Within HSE06, O$_7$Rh$_2$Sr$_3$ in I4/mmm is found to have a calculated spin-resolved band gap (one channel) of 0.63 eV.

Within r²SCAN+rVV10, Cs$_3$Cu$_2$P$_2$Rb in Pm is found to have an atomic volume of 31.1 Å³ per atom.

C$_2$H$_9$BKN in P2$_1$/c was studied in r²SCAN+rVV10, where its electric field gradient (EFG) V$_{zz}$ at potassium nuclei equals -2.04 ×10²¹ V/m², its EFG asymmetry parameter η at the K site equals 0.51, its absolute value of eQV_zz/h at the potassium nucleus equals 2.97 MHz, its highest NQR transition frequency for K equals 1.55 MHz, its electric field gradient (EFG) V$_{zz}$ at boron nuclei equals 0.25 ×10²¹ V/m² and its EFG asymmetry parameter η at the B site equals 0.07.

Within r2SCAN, As$_2$Fe$_{12}$Ge$_3$ in R32 is found to have a number of 4s electrons per arsenic atom in filled states of 1.7, an occupied As 4s band centre relative to E$_F$ of -12.07 eV, a number of 4p electrons per arsenic atom in filled states of 4.0 and an occupied As 4p band centre relative to E$_F$ of -4.67 eV.

Within r²SCAN+U, Ge$_2$KO$_9$V$_3$ in P6$_3$/mmc is found to have a compression modulus of 105 GPa.

Within r²SCAN+U, F$_5$O$_7$V$_4$ in P1 is found to have an elastic tensor component C$_{11}$ of 79.8 GPa, an elastic tensor component C$_{12}$ of 15.9 GPa, an elastic tensor component C$_{13}$ of -10.2 GPa, an elastic tensor component C$_{22}$ of 131 GPa, an elastic tensor component C$_{23}$ of 27.3 GPa and an elastic tensor component C$_{33}$ of 79.4 GPa.

Within r²SCAN+U, La$_2$Mo$_2$O$_7$ in Pnnm is found to have a splitting between the top valence band and the next same-spin band of 0.00 eV.

InAlO3 in Pnma was studied in r2SCAN, where its elastic tensor component C$_{11}$ equals 431 GPa, its elastic tensor component C$_{12}$ equals 141 GPa, its elastic tensor component C$_{13}$ equals 139 GPa, its elastic tensor component C$_{22}$ equals 305 GPa, its elastic tensor component C$_{23}$ equals 147 GPa and its elastic tensor component C$_{33}$ equals 413 GPa.

Within r2SCAN, GaGePt in F$\bar{4}$3m is found to have a color coordinate L* of 78, a CIELAB red-green coordinate a* of 5, a b* coordinate in CIELAB colour space of 3 and a C* value in CIELAB color space of 5.

Cs2AgPtO4 in Amm2 was studied in r²SCAN shifted to the HSE06 gap, where its refractive index in the long-wavelength limit equals 2.04, its optical dielectric constant equals 4.16, its index of refraction at 589 nm equals 3.46, its double refraction at long wavelengths equals 0.691, its refractive-index anisotropy at 589 nm equals 3.420 and its direct absorption onset at α = 1 μm⁻¹ equals 1.41 eV.

barium tellurite (BaTeO$_3$) in Pnma was studied in r²SCAN shifted to the HSE06 gap, where its index of refraction for a-polarized light (589 nm) equals 1.89, its n (E ∥ b, λ = 589 nm) equals 1.98 and its index of refraction for c-polarized light (589 nm) equals 1.97.

B$_2$Ir$_3$U in P6/mmm was studied in r2SCAN, where its magnetic moment equals 0.00 μ_B/atom.